DFT results

Compound & Space group & Case & Method & Remark & Substitution energy [eV] \\
\hline
AlC$_2$Ta$_2$Ti & P6$_3$/mmc & $\mathrm{Si_{Al}}$, 1/8 substitution & HSE06 hybrid DFT & - & 0.28 \\
Mg$_5$Sr & P6/mmm & $\mathrm{Ba_{Sr}}$, 1/12 substitution & r2SCAN meta-GGA & - & -0.06 \\
L12 Rh$_3$Ti & - & $\mathrm{Cr_{Ti}}$, 1/8 substitution & SevenNet-0 (machine-learned potential) & - & 2.13 \\
CoTa$_2$ & I4/mcm & $\mathrm{Si_{Co}}$, 1/8 substitution & vdW-DF-cx & doubtful: it includes the strain energy of another functional's geometry & -0.81 \\
Ge$_3$Sc$_5$ & Fmmm & $\mathrm{Mo_{Sc}}$ (14-fold site), 1/20 substitution & HSE06 hybrid DFT & - & 0.86 \\
CuLuSi & P6$_3$/mmc & $\mathrm{Ca_{Lu}}$, 1/8 substitution & r2SCAN meta-GGA & - & 0.70 \\
MgNi$_2$ & Fd$\bar{3}$m & $\mathrm{Co_{Ni}}$, 1/16 substitution & AM05 & doubtful: it includes the strain energy of another functional's geometry & 0.39 \\
beta-tungsten & - & vanadium at a substitutional site (12-fold site), 1/32 substitution & AM05 & doubtful: it includes the strain energy of another functional's geometry & -0.14 \\
Hf3Zr3NbN7 & Cm & Cl substituting for N (site 5 of 7), 1 in 21 & r2SCAN meta-GGA & doubtful: two programs disagree under PBEsol & 4.81 \\
MgZn3Se2Te2 & P3m1 & Al substituting for Zn (next to 1 Se and 3 Te), 1 in 12 & HSE06 hybrid DFT & doubtful: it includes the strain energy of another functional's geometry & 1.32 \\
PRuTa & Pnma & $\mathrm{Cr_{Ru}}$, 1/8 substitution & PET-OMat-S (machine-learned potential) & - & 0.35 \\
H$_3$NO$_6$Sr$_2$ & P$\bar{6}$2m & $\mathrm{K_{Sr}}$, 1/4 substitution & r2SCAN+D4 & - & 5.72 \\
rock-salt cadmium sulfide & - & $\mathrm{Se_{Cd}}$, 1/27 substitution & r2SCAN+rVV10 & - & 2.78 \\
Sc$_6$Te$_2$Zn & P$\bar{6}$2m & $\mathrm{Hf_{Sc}}$ (12-fold site), 1/18 substitution & HSE06 hybrid DFT & - & 0.29 \\
Al$_2$Ru & Fddd & $\mathrm{Pb_{Al}}$, 1/32 substitution & r2SCAN meta-GGA & - & 3.57 \\
InLaNi$_2$ & P6$_3$/mmc & $\mathrm{Y_{La}}$, 1/8 substitution & DFT (PBEsol) & - & -0.10 \\
Ba$_2$LaO$_6$Ru & R$\bar{3}$ & $\mathrm{N_{O}}$, 1/18 substitution & SevenNet-0+D3(BJ) (machine-learned potential) & not the ground state & 3.71 \\
Na2CdBr4 & Cmmm & Rb substituting for Na, 1 in 8 & DFT (PBEsol) & - & -0.09 \\
NiPd$_2$Sc$_4$Zn & R$\bar{3}$m & $\mathrm{Ag_{Zn}}$, 1/4 substitution & HSE06 hybrid DFT & doubtful: it includes the strain energy of another functional's geometry & 0.23 \\
In6GaAs7 & I-4m2 & Pb substituting for In (site 1 of 3), 1 in 12 & r2SCAN meta-GGA & - & 1.41 \\
Ni$_3$Si$_4$Ti$_2$ & P2$_1$/c & $\mathrm{Zr_{Ti}}$, 1/8 substitution & HSE06 hybrid DFT & - & -0.39 \\
Al$_3$AsN$_2$ & P6$_3$mc & $\mathrm{Mg_{Al}}$ (next to 4 N), 1/24 substitution & LDA+SOC & - & -0.87 \\
LaPbO2Cl & P21/m & Zr substituting for La, 1 in 6 & r2SCAN meta-GGA & - & 2.30 \\
Pt3TeSSe4 & P3m1 & Bi substituting for Se (site 4 of 4), 1 in 16 & PET-OMat-S (machine-learned potential) & doubtful: it includes the strain energy of another functional's geometry & 0.27 \\